Simulation summary

At the r2SCAN+rVV10 level, SiCl₄ on C(111):H (diamond, one H per topmost C) (coverage 1.14 per nm², intact) shows a deformation energy of the surface of 0.00 eV, a deformation energy of the adsorbate of 0.00 eV, an interaction energy of the deformed adsorbate and surface of -0.35 eV, a nonlocal dispersion term of the adsorption energy of -0.29 eV, a zero-point energy change on adsorption of 0.01 eV and a highest harmonic wavenumber of the adsorbate of 618 cm-1. At the transition-state theory on HSE06-D3(BJ)//r2SCAN+rVV10 level, the reaction O-H* + Ru(tmm)(CO)3 → O-Ru(CO)3(tmm·H)* (Ru(tmm)(CO)3 = tricarbonyl(trimethylenemethane)ruthenium) at a full inhibitor layer of aniline (bound by aniline + OH* → C6H6N* + H2O; 4.5 per nm²) on a-Al₂O₃ with a surface OH coverage of 7.2 per nm² (1.11 nm² cell, gas at 10 Pa) (remark: not checked against measurements; from a constrained structure, not a true saddle; one patch of a glass that a learned potential made; the final products' energy is unknown; the slab has a lower form; with estimated vibrations) shows a log10 of the net rate per site in s⁻¹, ignoring competing reactions (150 °C) of -99.6, a log10 of the net rate per site in s⁻¹, ignoring competing reactions (250 °C) of -80.9 and a log10 of the net rate per site in s⁻¹, ignoring competing reactions (350 °C) of -68.2. At the r²SCAN level, Ta (elemental tantalum) (Im3̄m, No. 229) (in tension along [111], other stresses relaxed) shows a distance between the Ta-Ta neighbours that the load stretches most (at 0% tensile strain) of 2.860 Å, a distance between the Ta-Ta neighbours that the load stretches most (at 1% tensile strain) of 2.889 Å, a distance between the Ta-Ta neighbours that the load stretches most (at 2.5% tensile strain) of 2.932 Å, a distance between the Ta-Ta neighbours that the load stretches most (at 5% tensile strain) of 3.003 Å, a distance between the Ta-Ta neighbours that the load stretches most (at 7.5% tensile strain) of 3.075 Å and a distance between the Ta-Ta neighbours that the load stretches most (at 8.8% tensile strain) of 3.111 Å. According to ωB97M-V//ωB97X-D3(BJ), gaseous CoCl(AsH3) (name: (arsine)chlorocobalt) (remark: not checked against measurements; a ground state's spin is unsure; spin-contaminated) has an adiabatic electron affinity of 0.47 eV. At the PBE0-D3(BJ)/SMD//B3LYP-D4 level, the aqueous oxidation of the Ge-Ge bond of GeH2(GeH3)-GeH3 (a cluster model of germanium) by H2O2 with NH3 (3 further explicit waters, etchant at 1 mol/L, its parts already together, one-step oxidation) (remark: this method missed its lab check; the change with temperature is unreliable; ωB97M-V's barriers for Ge and SiGe are far above those from measured etch rates) shows a log10 of the Eyring rate per bond in s⁻¹ (80 °C, 1 mol/L of preassociated etchant) of -8.4. According to harmonic transition-state theory on optB88-vdW//rev-vdW-DF2, the reaction Al(C2H5)2* + TiCpCl3* → Al(C2H5)2Cl* + TiCpCl2* on Al-terminated γ-TiAl(110) (remark: the same calculation in rev-vdW-DF2 missed its lab check on barriers; the program warned about an electronic state; only an estimate, as no saddle converged; a reactant or product has no intact minimum) has a log10 of the backward rate constant in s⁻¹ (300 °C, per site at unit coverages) of 0.4. At the r2SCAN+rVV10//rev-vdW-DF2 level, the reaction MoOCl4* → MoOCl3* + Cl* on Mo(110) precovered with 14.3 Zn per nm² (1.12 nm² cell) (remark: the same calculation in rev-vdW-DF2 missed its lab check on clean surfaces' barriers; DFT didn't follow the whole path) shows an activation barrier from the adsorbed reactant of 0.36 eV and an energy of the transition state relative to the gas-phase reactant of -2.82 eV. According to B2GP-PLYP-D3(BJ)//ωB97X-D3(BJ), the gas-phase dissociative electron attachment e⁻ + WH2Cl2 → WHCl2 + H⁻ (remark: not checked against measurements) has a thermochemical threshold energy at 0 K of 2.37 eV. At the ωB97M-V/SMD//B3LYP-D4 level, the first transition state in the aqueous cleavage of the Si-N bond of Si(OH)3-NHSiF3 (a cluster model of silicon nitride) by F⁻ (3 further explicit waters, etchant at 1 mol/L, associative path; at this point: Si-F forms) shows a Si-N Wiberg bond order (bond to the leaving group) of 0.66, an intrinsic atomic orbital charge on the central Si of 1.88 e, an intrinsic atomic orbital charge on the leaving N of -1.24 e and a Si-F Wiberg bond order (forming bond) of 0.17. According to RPBE on r2SCAN geometries, vacancy-mediated Ru diffusion in W (wolfram) (Pm3̄n, No. 223) (on W's site, paired with a vacancy of W) (remark: the same calculation in r2SCAN missed its lab check on differences between solutes) has an activation energy of diffusion with equilibrium vacancies of 6.28 eV and an activation energy of diffusion at a fixed vacancy concentration of 2.81 eV. According to r2SCAN ΔSCF, the Ge–vacancy pair in diamond cubic elemental silicon (Fd3̄m, No. 227) (charge 0, atom: Si with 4 Si at 2.36 to 3.02 Å, 2.1 Å from the defect) (remark: such values missed their lab check; the ground state's spin is unsure; one k-point can split like atoms by about 0.3 eV; the frozen core may make Si's shifts 10 to 20% too large) has an initial-state part of the Si 2p shift (relative to the perfect crystal) of 0.53 eV. According to LAK on r2SCAN geometries, an In atom (neighbours O at 2.04, 2.09, 2.10, 2.19 and 2.28 Å; nearest metal Ga at 3.10 Å; 5.02 Å from the defect) at an O vacancy holding one H (charge 0; as H on metal; the missing O was bonded to 3 Ga; nearest metals Ga at 1.8 Å, Ga at 1.8 Å, Ga at 2.0 Å, Ga at 3.5 Å and Zn at 3.5 Å) in amorphous In-Ga-Zn-O (In:Ga:Zn = 1:3:2) (remark: a learned potential made the glass; it may ionize in a larger cell; this form is never the stable one in HSE06) has a net s spin on the atom (in its PAW sphere) of 0.006 electrons, a net p spin on the atom (in its PAW sphere) of 0.003 electrons and a net d spin on the atom (in its PAW sphere) of 0.001 electrons. According to transition-state theory on optB88-vdW//r2SCAN+rVV10, the reaction [C2H2N3]* + HfCl4 → Cl* + [C2H2N3]HfCl3 at a full inhibitor layer of 1,2,4-triazole (bound by triazole + OH* → C2H2N3* + H2O; 3.4 per nm²), less one molecule per cell, on a-SiO₂ with a surface OH coverage of 4.1 per nm² (1.45 nm² cell, gas at 10 Pa) (remark: not checked against measurements; one patch of a glass that a learned potential made; the slab has a lower form; with estimated vibrations) has a log10 of the net rate per site in s⁻¹, ignoring competing reactions (150 °C) of -4.6, a log10 of the net rate per site in s⁻¹, ignoring competing reactions (250 °C) of -1.2 and a log10 of the net rate per site in s⁻¹, ignoring competing reactions (350 °C) of -0.2. At the r2SCAN+rVV10 level, the reaction Si-C + H2O → Si-OH + H-C of one molecule with one Si-C bond in a-SiC:H (42 at.% H, Si₄₀C₄₄H₆₀) (at one 1.9 Å bond picked as typical, with the attacked Si bonded to 4 C, and the leaving C to 2 H and 2 Si at angles of 106°, 108° and 109° to the bond, in the product) (remark: the glass is a bond-switching model) shows a Bader charge of the attacked Si of 2.86 e, a Bader charge of the leaving C of -0.66 e, a Bader charge of the molecule's O of -1.45 e and a Bader charge of the transferred H of 0.03 e. According to binary-encounter-Bethe (BEB) theory on Hartree-Fock orbitals with an ωB97M-V threshold, gaseous RhCp(CO)(PMe3) (name: carbonyl(cyclopentadienyl)(trimethylphosphine)rhodium) (remark: not checked against measurements; Hartree-Fock's electronic state may differ from DFT's) has a total electron-impact ionization cross section at 50 eV of 29.0 Å², a total electron-impact ionization cross section at 70 eV of 30.9 Å², a total electron-impact ionization cross section at 100 eV of 30.2 Å², a total electron-impact ionization cross section at 200 eV of 24.3 Å², a total electron-impact ionization cross section at 500 eV of 14.4 Å² and a total electron-impact ionization cross section at 1000 eV of 8.75 Å². According to LAK on r2SCAN geometries, an O atom (bonded to 2 In and 2 Ga; 3.30 Å from the defect) at interstitial H (charge -1; as a hydroxyl; nearest metals In at 2.4 Å, In at 2.6 Å, In at 2.6 Å, Ga at 2.7 Å and In at 3.0 Å) in amorphous In-Ga-Zn-O (In:Ga:Zn = 5:1:3) (remark: such values missed their lab check; a learned potential made the glass; the structure isn't a minimum in HSE06; it may ionize in a larger cell; metals trap two of the electrons, and in HSE06 such forms are almost never as stable as charge +1) has a quadrupole coupling C_Q of ¹⁷O of -2.14 MHz. According to HSE06, a Si dangling bond (backed by two N and one O) near the interface of SiO2 on Si3N4 (0.7 Å into the amorphous Si3N4 from interface 2) (remark: one site in one model) has a net spin moment (charge state 0) of 1 μB, a length of the Si atom's shortest bond, to O (charge state 0) of 1.639 Å, an intrinsic atomic orbital (IAO) charge of the Si atom (charge state 0) of 1.20 e and a largest Hirshfeld spin of one atom, on Si (charge state 0) of 0.62 μB. According to PBE0-D3(BJ)//ωB97X-D3(BJ), the gas-phase dissociative ionization e⁻ + BHEt → BEt⁺ (rearranged) + H + 2 e⁻ (remark: not checked against measurements) has a thermochemical threshold energy at 0 K of 11.52 eV. At the r2SCAN+rVV10 level, HfO₂:La,Nb (3.12 and 3.12 cat%, respectively) in the monoclinic P21/c phase (stress-free, one quasi-random Hf30LaNbO64 cell) shows a density of 9.942 g/cm³ and an effective polar phonon frequency of 338 cm-1. According to scalar-relativistic ωB97M-V, the C–Re pair (neutral atoms, isolated) (lowest electronic state found, relative to the separate atoms) (remark: not checked against measurements; lacks spin-orbit coupling, which matters here) has an interaction energy (0.8 Å apart) of 124.5 eV, an interaction energy (0.9 Å apart) of 70.67 eV, an interaction energy (1 Å apart) of 38.86 eV, an interaction energy (1.1 Å apart) of 19.86 eV, an interaction energy (1.2 Å apart) of 8.515 eV and an interaction energy (1.3 Å apart) of 1.780 eV. At the r²SCAN level, a H interstitial adjacent to O on the P site in zinc-blende indium monophosphide (F4̄3m, No. 216) (charge +2, atom: O with 1 H at 0.98 Å and 2 In at 2.29 Å, part of the defect) shows a Bader charge of O (ground state) of -1.23 e. According to LDA on r2SCAN geometries, the coherent (111) twin boundary in GaSb (gallium(III) antimonide) (F4̄3m, No. 216) (a rotation twin, under 3% tensile strain along the plane's normal, counting the work against that constant stress) (remark: not checked against measurements) has a fault energy of 18.7 mJ/m². According to r²SCAN, a native O interstitial adjacent to W on the Hf site in ordered Hf₀.₅Zr₀.₅O₂ (Pc, No. 7) (polar orthorhombic phase, Hf and Zr in alternate (001) planes, charge 0, on the O site with 2 Hf at 2.04 to 2.13 Å and 1 Zr at 2.17 Å) has a Bader charge of O (mean over 2 atoms 3.0 Å from the defect's centre) of -1.33 e, a Bader charge of O (one atom 3.1 Å from the defect's centre) of -1.30 e, a Bader charge of O (one atom 3.2 Å from the defect's centre) of -1.24 e, a Bader charge of Zr (mean over 2 atoms 3.3 Å from the defect's centre) of 2.67 e, a Bader charge of O (one atom 3.4 Å from the defect's centre) of -1.29 e and a Bader charge of O (one atom 3.6 Å from the defect's centre) of -1.33 e. According to rev-vdW-DF2, an adlayer of atomic C on Si-terminated C49-TiSi2(021) (axes a < c < b) (1.36 nm² cell) (remark: not checked against measurements) has a mean formation energy per adsorbate (0.7 per nm², against CH4(g) and H2(g)) of 1.26 eV, a mean formation energy per adsorbate (2.2 per nm², against CH4(g) and H2(g)) of 1.26 eV, a mean formation energy per adsorbate (3.7 per nm², against CH4(g) and H2(g)) of 1.26 eV, a mean formation energy per adsorbate (5.9 per nm², against CH4(g) and H2(g)) of 1.66 eV and a mean formation energy per adsorbate (7.4 per nm², against CH4(g) and H2(g)) of 1.77 eV.